Computed values

1. H at an O vacancy site in amorphous Sn Zn oxide with Sn and Zn in the atomic ratio 2:1, average over sites: DD-PBE0 (remark: a learned potential made the glass; not checked against measurements) lowest single-hop barrier (charge +1, H moves among the metals) 1.93 eV